Calculated properties

## AgPdAl3 [P3m1]
RPA@r2SCAN results
mixing energy relative to Ag2Al3 and Pd2Al3 in the P-3m1 structure: -39.85 meV atom⁻¹